{"compound": "a single W adatom on Zr(0001)", "method": "PBEsol", "remark": "the same calculation in r2SCAN+rVV10 missed its lab check on barriers; functionals disagree on its spin", "hopping diffusion barrier E_hop along the lowest-barrier direction [eV]": 0.382, "exchange diffusion barrier with a surface atom [eV]": 0.321}
{"compound": "single Pb adatom on one-layer WSe2", "method": "rev-vdW-DF2", "remark": "the same calculation in r2SCAN+rVV10 missed its lab check on barriers", "hopping diffusion barrier E_hop along the lowest-barrier direction [eV]": 0.202}
{"compound": "a single Ge adatom on bare InAs(110)", "method": "PBEsol", "remark": "the same calculation in r2SCAN+rVV10 missed its lab check on barriers", "hopping diffusion barrier E_hop along the lowest-barrier direction [eV]": 0.678, "activation energy for surface diffusion by hopping, second-lowest-barrier direction [eV]": 0.833}
{"compound": "single Nb adatom on clean RuAl(110)", "method": "RPBE", "remark": "the same calculation in r2SCAN+rVV10 missed its lab check on barriers", "hopping diffusion barrier E_hop along the lowest-barrier direction [eV]": 1.332}
{"compound": "a single Sb adatom on Si(100)-(2×1), with one H on each dimer atom", "method": "rev-vdW-DF2", "remark": "the same calculation in r2SCAN+rVV10 missed its lab check on barriers", "hopping diffusion barrier E_hop along the lowest-barrier direction [eV]": 1.800, "activation energy for surface diffusion by hopping, second-lowest-barrier direction [eV]": 1.808}
{"compound": "single Al atom adsorbed on monolayer 1T-HfSe2", "method": "rev-vdW-DF2", "remark": "the same calculation in r2SCAN+rVV10 missed its lab check on barriers", "hopping diffusion barrier E_hop along the lowest-barrier direction [eV]": 0.156}
{"compound": "a single Au adatom on W(211)", "method": "PBEsol", "remark": "the same calculation in r2SCAN+rVV10 missed its lab check on barriers", "hopping diffusion barrier E_hop along the lowest-barrier direction [eV]": 0.310, "activation energy for surface diffusion by hopping, second-lowest-barrier direction [eV]": 0.557}
{"compound": "Ga adatom on Co(0001)", "method": "RPBE", "remark": "the same calculation in r2SCAN+rVV10 missed its lab check on barriers", "hopping diffusion barrier E_hop along the lowest-barrier direction [eV]": 0.041}
{"compound": "a single V adatom on Ru(10-10)", "method": "r²SCAN+rVV10", "remark": "this method missed its lab check on barriers; the slab's magnetism may be an artefact", "hopping diffusion barrier E_hop along the lowest-barrier direction [eV]": 0.284, "activation energy for surface diffusion by hopping, second-lowest-barrier direction [eV]": 0.962}
{"compound": "a single Mg adatom on Ge(100)-(2×1), with one H on each dimer atom", "method": "HSE06//r²SCAN+rVV10", "remark": "the same calculation in r2SCAN+rVV10 missed its lab check on barriers", "hopping diffusion barrier E_hop along the lowest-barrier direction [eV]": 0.094, "activation energy for surface diffusion by hopping, second-lowest-barrier direction [eV]": 0.117}
{"compound": "isolated Fe adatom on the clean (001) surface of tetragonal β-Mo2N-type W2N", "method": "RPBE", "remark": "the same calculation in r2SCAN+rVV10 missed its lab check on barriers; the adatom is only metastable, as it can enter the surface; the adatom is metastable, as it's lower once it enters or rearranges the surface; the surface is metastable, as it has a lower form", "hopping diffusion barrier E_hop along the lowest-barrier direction [eV]": 0.915}
{"compound": "Rh adatom on Ni(100)", "method": "r²SCAN+rVV10", "remark": "this method missed its lab check on barriers", "hopping diffusion barrier E_hop along the lowest-barrier direction [eV]": 0.900, "exchange diffusion barrier with a surface atom [eV]": 1.155}
{"compound": "single Co adatom on Ag-substituted Mo(110) (Ag in 1/4 of the top layer)", "method": "RPBE", "remark": "not checked against measurements; functionals disagree on its spin; the added element's arrangement is assumed", "hopping diffusion barrier E_hop along the lowest-barrier direction [eV]": 1.086, "exchange diffusion barrier with a surface atom [eV]": 1.140}
{"compound": "single adsorbed nickel atom on (0001)-oriented titanium strained 3% in biaxial tension", "method": "PBEsol", "remark": "not checked against measurements; the adatom is metastable, as it's lower once it enters or rearranges the surface", "hopping diffusion barrier E_hop along the lowest-barrier direction [eV]": 0.199}
{"compound": "V adatom on Ag(111)", "method": "RPBE", "remark": "the same calculation in r2SCAN+rVV10 missed its lab check on barriers", "hopping diffusion barrier E_hop along the lowest-barrier direction [eV]": 0.025}
{"compound": "Pt adatom on Rh(111)", "method": "PBEsol", "remark": "the same calculation in r2SCAN+rVV10 missed its lab check on barriers", "hopping diffusion barrier E_hop along the lowest-barrier direction [eV]": 0.191}
{"compound": "individual titanium atom adsorbed on the (110) surface of tantalum under an equibiaxial compressive strain of 1.5%", "method": "RPBE", "remark": "not checked against measurements; functionals disagree on its spin", "hopping diffusion barrier E_hop along the lowest-barrier direction [eV]": 0.204}
{"compound": "a single S adatom on Ir(100)", "method": "r²SCAN+rVV10", "remark": "this method missed its lab check on barriers", "hopping diffusion barrier E_hop along the lowest-barrier direction [eV]": 0.951}
{"compound": "single Cl atom adsorbed on monolayer 1T-SnS2", "method": "PBEsol", "remark": "the same calculation in r2SCAN+rVV10 missed its lab check on barriers", "hopping diffusion barrier E_hop along the lowest-barrier direction [eV]": 0.343}
{"compound": "single W adatom on Mg-substituted Cu(111) (Mg in 1/4 of the top layer)", "method": "PBEsol", "remark": "not checked against measurements; functionals disagree on its spin; the added element's arrangement is assumed", "hopping diffusion barrier E_hop along the lowest-barrier direction [eV]": 0.945, "exchange diffusion barrier with a surface atom [eV]": 0.752}
{"compound": "In adatom on Hf(0001)", "method": "r²SCAN+rVV10", "remark": "this method missed its lab check on barriers; the slab's magnetism may be an artefact", "hopping diffusion barrier E_hop along the lowest-barrier direction [eV]": 0.180}
{"compound": "single Mo adatom on Zr-substituted Al(111) (Zr in 1/4 of the top layer)", "method": "RPBE", "remark": "not checked against measurements; a lower route may have been missed; the adatom is metastable, as it's lower once it enters or rearranges the surface; functionals disagree on its spin; the added element's arrangement is assumed", "hopping diffusion barrier E_hop along the lowest-barrier direction [eV]": 0.162, "exchange diffusion barrier with a surface atom [eV]": 0.455}
{"compound": "a single Cl adatom on bare GaAs(110)", "method": "r²SCAN+rVV10", "remark": "this method missed its lab check on barriers", "hopping diffusion barrier E_hop along the lowest-barrier direction [eV]": 0.635, "activation energy for surface diffusion by hopping, second-lowest-barrier direction [eV]": 1.185}
{"compound": "lone rhodium adatom on otherwise adsorbate-free β-Mo2N(001)", "method": "r²SCAN+rVV10", "remark": "this method missed its lab check on barriers; the slab's magnetism may be an artefact", "hopping diffusion barrier E_hop along the lowest-barrier direction [eV]": 0.996, "activation energy for surface diffusion by hopping, second-lowest-barrier direction [eV]": 1.036}